Calculated properties

formula & space group & system & theory & remark & result \\
\hline
bare anatase TiO2(101) & - & C atom (bonded to H and 2 C; one of 4 alike) of intact adsorbed benzotriazole, coverage 0.86 per nm² & PBEsol ΔSCF on r2SCAN+rVV10 geometries & its lab check passed, but had no case like this & C 1s binding energy (referenced to the vacuum level of the adsorbate-free surface, calibrated to one measured line) 290.46 eV \\
Bi$_2$O$_2$Se & I4/mmm & mode I cleavage on (001), anti-ThCr2Si2-type structure, cut between atomic planes 1.81 Å apart, with Se outermost on one side and Bi on the other & r2SCAN+rVV10 on r2SCAN geometries & not checked against measurements & ideal cleavage strength (rigid separation, estimated at the opening where the r2SCAN stress peaks) 15.9 GPa \\
short-circuited MoSi$_2$(001)/HfO$_2$(001)/MoSi$_2$(001) capacitor with a ferroelectric Pca2_1 film and Si-terminated electrodes & - & 8 cation planes thick, tetragonal MoSi2 strained to fit the film, abrupt single-domain model, polarization counted from cubic fluorite, polarized from bottom to top, with one O moved from the film's outermost layer into the electrode at the top interface, one per 52 Å², neutral cell, planes counted from the interface that the polarization points away from & r2SCAN+rVV10 & not checked against measurements & out-of-plane component of the cation–anion relative polar displacement for cation layer 2 0.29 Å; out-of-plane component of the cation–anion relative polar displacement for cation layer 3 0.30 Å; out-of-plane component of the cation–anion relative polar displacement for cation layer 4 0.30 Å; out-of-plane component of the cation–anion relative polar displacement for cation layer 5 0.30 Å; out-of-plane component of the cation–anion relative polar displacement for cation layer 6 0.31 Å; out-of-plane component of the cation–anion relative polar displacement for cation layer 7 0.31 Å \\
amorphous indium-zinc oxide (1:2 In:Zn) & - & O atom (neighbours Zn at 1.96 Å (which has 4 O), Zn at 2.09 Å (4 O), Zn at 2.10 Å (4 O), In at 2.21 Å (5 O); 3.03 Å from the defect) at an O vacancy (charge +2; the missing O was bonded to 4 Zn; nearest metals Zn at 2.0 Å, Zn at 2.4 Å, Zn at 2.8 Å, Zn at 2.8 Å and Zn at 3.1 Å) & r2SCAN with a full core hole & such values missed their lab check; a learned potential made the glass; includes a lasting rearrangement of the glass & O K-edge XAS onset shift vs. the same atom in the defect-free structure 0.31 eV; ΔE$_{centroid}$ (O K-edge XAS, relative to the same atom without the defect) -0.17 eV \\
beta-Ga$_2$O$_3$ & C2/m & Li at the Ga position (Li$_\text{Ga}$), charge -1, spin 1/2, on the Ga site with 4 O at a mean 1.84 Å, about Cs symmetry, nucleus: Ga with 6 O at 1.93 to 2.12 Å, 4.7 Å from the atom with the most spin, mean of 2 alike & HSE06 & the isotropic part lacks core polarization & smallest-magnitude principal value of the ⁶⁹Ga hyperfine tensor -2.36 MHz; ⁶⁹Ga principal hyperfine coupling constant (second largest in magnitude) -3.30 MHz; ⁶⁹Ga principal hyperfine coupling constant (largest in magnitude) -3.38 MHz \\
bare Al(111) surface & - & C atom (in C6O5W; bonded to O and W; one of 5 alike) of reacted W(CO)6 (split into C6O5W (on Al) and O (on Al)), coverage 0.91 per nm² & r2SCAN on r2SCAN+rVV10 geometries & other products may be lower & ground-state QTAIM charge of C 0.63 e; Bader charge on C in the core-hole state, including the charge of the hole -0.01 e; increase in the adsorbate's Bader electron population with the core hole (an overestimate of the charge transfer) 0.77; highest minus lowest initial-state C 1s core-level shift (CLS) among like atoms 0.56 eV \\
argutite (GeO$_2$) & - & Co at the Ge position (Co$_\text{Ge}$), charge -2, spin 3/2, about D2h symmetry, nucleus: O with 3 Ge at 1.86 to 1.90 Å, 4.38 Å from the atom with the most spin, mean of 2 alike & PBEsol on HSE06 geometries & - & ¹⁷O isotropic hyperfine coupling constant -5.99 MHz; ¹⁷O dipolar hyperfine coupling T (A∥ = a$_{iso}$ + 2T) -0.29 MHz; ¹⁷O C$_Q$ 7.35 MHz; spin-up minus spin-down electron count in the atom's Voronoi cell 0.005 electrons \\
the aqueous cleavage of the Si-N bond of Si(NH2)2(OH)-NH2 (a cluster model of silicon nitride) by HF with H3PO4 & - & 3 further explicit waters, etchant at 1 mol/L, its parts already together, associative path & ωB97M-V/C-PCM//B3LYP-D4 & this method missed its lab check; the change with temperature is unreliable; ωB97M-V's Si-N barriers are far below those from measured etch rates & base-10 logarithm of the per-bond Eyring rate in s⁻¹ at 80 °C and a pre-associated etchant concentration of 1 mol L⁻¹ 4.5; base-10 logarithm of the per-bond Eyring rate in s⁻¹ at 160 °C and a pre-associated etchant concentration of 1 mol L⁻¹ 6.2 \\
gaseous SeI & - & name: selenium monoiodide & G0W0@ωB97X-D3(BJ)//ωB97X-D3(BJ) & not checked against measurements & ionisation energy of occupied level 1, counted from the highest, degenerate levels grouped 8.7 eV; ionisation energy of occupied level 2, counted from the highest, degenerate levels grouped 9.0 eV; ionisation energy of occupied level 3, counted from the highest, degenerate levels grouped 9.7 eV; ionisation energy of occupied level 4, counted from the highest, degenerate levels grouped 10.7 eV; ionisation energy of occupied level 5, counted from the highest, degenerate levels grouped 11.3 eV; ionisation energy of occupied level 6, counted from the highest, degenerate levels grouped 11.9 eV \\
SiO$_2$ on the (001) surface of Si$_{0.5}$Ge$_{0.5}$ constrained in plane to the silicon lattice & - & O atom (bonded to 2 Si at 1.62 to 1.65 Å with an angle of 132°; 3.1 Å from the defect's centre; 1.5 Å into the amorphous SiO2 from the interface) at a Si dangling bond (backed by two Si and one Ge, a centre of the Pb family) (charge 0; spin moment 1 μB; 0.9 Å into the Si0.5Ge0.5 from the interface) in a stack & HSE06 ΔSCF & atoms' shifts narrowly missed their lab check; one small model of the interface; the alloy is an ordered stand-in; the mean of any spin-split line & O 1s core-level shift with respect to the mean binding energy in the interior of a-SiO$_2$ without the defect -0.87 eV \\
bixbyite In2O3 & Ia-3 & N on O's site next to N on O's site, charge +2, C2 symmetry & HSE06 at r2SCAN's lattice & - & bond length r(N–N) in the defect center 1.281 Å \\
ordered In$_{0.5}$Al$_{0.5}$P & P-4m2 & Zr at the In position (Zr$_\text{In}$) & r2SCAN & - & minimum Zr–P interatomic distance in charge state +1 2.55 Å; Zr displacement from the ideal lattice site, charge state +1 0.02 Å; minimum Zr–P interatomic distance in charge state 0 2.55 Å; Zr displacement from the ideal lattice site, charge state 0 0.02 Å \\
amorphous InGaZnO4 of low density (4.75 g/cm³) & - & mean spectrum of 8 random O atoms, defect-free, quenched sample 7, 1 eV broadening, energy scale calibrated to ZnO's measured peak & r2SCAN with half a core hole & not checked against measurements; a learned potential made the glass & X-ray absorption cross section at the single peak of the oxygen K edge 1.00 Mb \\
monoclinic HfO$_2$ & P2$_1$/c & Cu–Ca complex (Cu$_\text{i}$–Ca$_\text{Hf}$), charge -3 & r2SCAN & such values missed their lab check, which had only other elements & initial-state Hf 4f core-level binding energy shift relative to the pristine crystal for an atom 3.1 Å from the defect center -1.09 eV; initial-state Hf 4f core-level binding energy shift relative to the pristine crystal for an atom 3.3 Å from the defect center -0.57 eV; initial-state Hf 4f core-level binding energy shift relative to the pristine crystal for an atom 3.5 Å from the defect center -0.99 eV; initial-state Hf 4f core-level binding energy shift relative to the pristine crystal for an atom 4.0 Å from the defect center -0.78 eV \\
gas-phase ligand exchange Ti(N(CH3)2)2Cl2 + Al(CH3)3 → Ti(N(CH3)2)(CH3)Cl2 + Al(N(CH3)2)(CH3)2 & - & - & transition-state theory with Eckart tunneling on ωB97M-V//ωB97X-D3(BJ) & not checked against measurements; overstated, as the saddle lies below the reactants & decadic logarithm of the reaction rate constant in cm³ per molecule per second at 100 °C in the high-pressure limit -16.6; decadic logarithm of the reaction rate constant in cm³ per molecule per second at 200 °C in the high-pressure limit -16.4; decadic logarithm of the reaction rate constant in cm³ per molecule per second at 300 °C in the high-pressure limit -16.2; decadic logarithm of the reaction rate constant in cm³ per molecule per second at 400 °C in the high-pressure limit -16.1 \\
amorphous Ga-Zn oxide (Ga:Zn = 5:1) & - & 60 Ga atoms, defect-free, quenched sample 7 & r2SCAN & not checked against measurements; a learned potential made the glass & rms deviation of per-atom initial-state Ga 1s shifts from their mean 0.26 eV; lowest initial-state Ga 1s BE shift relative to the site average -0.59 eV; maximum initial-state Ga 1s binding-energy shift relative to the mean over these atoms 0.52 eV \\
ligand loss from adsorbed Al(CH$_3$CH(CH$_2$)CH$_3$)3F to adsorbed Al(CH$_3$CH(CH$_2$)CH$_3$)2F plus adsorbed CH$_3$CH(CH$_2$)CH$_3$ on D0₂₃ ZrAl$_3$(110) with Al termination & - & - & RPBE//rev-vdW-DF2 & - & activation energy from the adsorbed reactant 0.84 eV \\
the transition state of the gas-phase reaction Hf(MeCp)2(CH3)2 + cyclo[NHSiH2NHSiH2] → Hf(NHSiH2NHSiH2CH3)(MeCp)2(CH3) & - & singlet path; second reactant: a molecular model of a silazane ring of two Si; surface modeled: silicon nitride & ωB97X-D3(BJ) & - & imaginary frequency magnitude 146 cm-1; internuclear distance R(Hf–Si) of the additional bond between the two reactant fragments 3.23 Å; Mayer bond order of the extra hafnium–silicon bond connecting the two reactant fragments 0.17; Hirshfeld charge of the first reactant fragment 0.05 e \\
beta-Si3N4 & P63/m & vacancy of N next to interstitial H, on the N site with 3 Si neighbours at a mean 1.73 Å, net spin 1 μB at charge +1 and 0 μB at charge 0, in a metastable form at charge +1 & r2SCAN & one charge is never the lowest (negative U); this method missed its lab check & (+/0) charge transition level above the VBM 0.24 eV; (+/0) charge transition level below the CBM 4.75 eV \\
amorphous In-Ga-Zn oxide (In:Ga:Zn = 1:1:2) & - & nearest metal to an H on metal at an O vacancy holding one H (charge +1) & HSE06 ΔSCF on r2SCAN geometries & not checked against measurements; a learned potential made the glass; some sites include a lasting rearrangement of the glass & site-to-site variation (1σ) in the Ga 2p core-level shift across the 9 sites where the atom in question is Ga 0.20 eV; site-to-site variation (1σ) in the Zn 2p core-level shift across the 12 sites where the atom in question is Zn 0.24 eV \\
reaction Al(N(CH3)2)3* → Al(N(CH3)2)2* + N(CH3)2* on Al-terminated θ-CuAl2(001) precovered with 2.2 dmap per nm² & - & 1.83 nm² cell, dmap: 1-dimethylamino-2-propoxide & harmonic transition-state theory on r2SCAN+rVV10//rev-vdW-DF2 & the same calculation in rev-vdW-DF2 missed its lab check on clean surfaces' barriers; the layer rearranges into a higher form than its reference, and a lower one may exist; the surface itself rearranges; may be too fast, as any rise to the separated fragments isn't counted & log10 k$_f$(200 °C) in s⁻¹ -4.1; log10 k$_f$(300 °C) in s⁻¹ -1.1; log10 k$_f$(400 °C) in s⁻¹ 0.9 \\
Co_Ti substitutional defect at the (131) twin boundary in C54-type TiSi$_2$ & - & one solute atom per 0.73 nm², with a the shortest axis and c the longest & r2SCAN & not checked against measurements & min E$_{seg}$ vs. substitutional solute in bulk TiSi$_2$ (E$_{seg}$ < 0: segregation favored) -0.76 eV \\
hexagonal La$_2$O$_3$(0001) hydroxylated to 10.0 OH groups/nm² & - & O atom (in C7H12NOZr; bonded to H and Zr; accepting 2 H bonds from O) of the adsorbed product of the step O-Zr(C5H5)(NMe2)2* + H2O → O-Zr(C5H5)(NMe2)(OH)* + HNMe2 (earlier: ZrCp(NMe2)3 binds at O-H and loses NMe2 as HNMe2), coverage 0.83 per nm² & r2SCAN on r2SCAN+rVV10 geometries & one of several forms of this termination; the surface is metastable, as it has a lower form; the product may have lower forms & ground-state QTAIM charge of O -1.29 e \\
(2×1)-reconstructed Si(100) surface with each dimer atom capped by one H & - & surface Si atom (bonded to H and 2 Si; 0.1 Å above the adsorbate-free surface's top heavy atom) beside intact adsorbed NH2, coverage 0.85 per nm² & r2SCAN ΔSCF on r2SCAN+rVV10 geometries & its lab check passed, but had no case like this; at best metastable, as a reacted form is lower; a bond of the surface opens & Si 2p3/2 binding energy (referenced to the vacuum level of the adsorbate-free surface, calibrated to one measured line) 104.05 eV; Si 2p3/2 core-level shift with respect to the substrate line 0.20 eV; Si 2p3/2 BE shift from the substrate line (initial-state part only) 0.04 eV; ΔBE_final(Si 2p3/2) vs. substrate peak 0.16 eV \\
bare InP(110) & - & F atom (bonded to In of the surface) of the adsorbed product of the step WF6 → WF5* + F*, coverage 0.68 per nm² & r2SCAN on r2SCAN+rVV10 geometries & the product may have lower forms & ground-state QTAIM charge of F -0.73 e; Bader charge on F in the core-hole state, including the charge of the hole 0.00 e; increase in the adsorbate's Bader electron population with the core hole (an overestimate of the charge transfer) 0.19 \\
SiH$_2$Cl$_2$ adsorbed on bare 4H-SiC(11-20) & - & coverage 0.93 per nm², intact & r2SCAN+rVV10 & at best metastable, as a reacted form is lower in r2SCAN+rVV10 & net Bader charge of the adsorbate -0.03 e; E$_{vac}$(after adsorption) − E$_{vac}$(before adsorption) -0.43 eV \\
amorphous In-Ga-Zn-O (In:Ga:Zn = 10:1:1) & - & O atom (bonded to 4 In at 2.14 to 2.29 Å), defect-free, quenched sample 5 & r2SCAN with semicore states & such values missed their lab check; a learned potential made the glass; the sign means little, as η is near 1 & ¹⁷O quadrupole coupling C_Q (eQV_zz/h) -0.98 MHz \\
α-cristobalite SiO$_2$(101) with a single-silanol density of 4.9 nm⁻² & - & band of the bend of CH bonded to two C and Hf (the 2nd highest in wavenumber of 5 such; 2 modes per cell) at the reacting site after the step O-Hf(C5H5)2Cl* + H2O → O-Hf(C5H5)2(OH)* + HCl (earlier: HfCp2Cl2 binds at O-H and loses Cl as HCl), 1.6 nm² cell & rev-vdW-DF2 & not checked against measurements; the product may have lower forms & I$_{IR}$ per cell (E ⊥ surface) 0.1 km/mol \\
diamond-cubic Ge & Fd-3m & As on Ge's site next to a vacancy of Ge, at the measured lattice, charge -2, spin 1/2, about Cs symmetry, nucleus: Ge with 4 Ge at 2.45 to 2.46 Å, 4.28 Å from the atom with the most spin, mean of 2 alike & HSE06 & probably depends on the cell's size; sensitive to the k-mesh; the isotropic part lacks core polarization & isotropic hyperfine coupling A$_{iso}$ of the ⁷³Ge nucleus -4.54 MHz; ⁷³Ge axial hyperfine parameter b (defined by A∥ = a + 2b) -1.21 MHz \\
zircon-type HfSiO$_4$ & - & vacancy–Si complex (Vac$_\text{O}$–Si$_\text{Hf}$), charge +1, spin 1/2, about Cs symmetry, nucleus: Hf with 8 O at 2.10 to 2.28 Å, 3.65 Å from the atom with the most spin & HSE06 & this charge is never the stable one; the isotropic part lacks core polarization & hafnium-177 hyperfine interaction tensor eigenvalue closest to zero 27.7 MHz; ¹⁷⁷Hf principal hyperfine coupling constant (middle by magnitude) 27.8 MHz; hafnium-177 hyperfine interaction tensor eigenvalue farthest from zero 34.5 MHz \\
interstitial O near the interface of amorphous HfO2 on amorphous In3GaZn2O8 & - & 5.1 Å into the amorphous HfO2 from interface 1, bonded to 3 Hf + 1 O at charge +2, bonded to 3 Hf at charge -2 & HISS & one site in one model; one charge is only metastable; the glass itself may hold the carrier; the defect moves or rebonds away from this site; a charge may be bound only by the small cell; the same calculation in HSE06 missed its lab check & defect level (+1/0) above E$_V$ of a-In$_3$GaZn$_2$O$_8$ -0.07 eV \\
gaseous AsH(NEtMe)2 & - & name: bis(ethylmethylamino)arsine & G0W0@ωB97X-D3(BJ)//ωB97X-D3(BJ) & not checked against measurements & ionisation energy of occupied level 15, counted from the highest, degenerate levels grouped 20.5 eV; ionisation energy of occupied level 16, counted from the highest, degenerate levels grouped 21.7 eV; ionisation energy of occupied level 17, counted from the highest, degenerate levels grouped 22.0 eV; ionisation energy of occupied level 18, counted from the highest, degenerate levels grouped 23.9 eV; ionisation energy of occupied level 19, counted from the highest, degenerate levels grouped 27.6 eV \\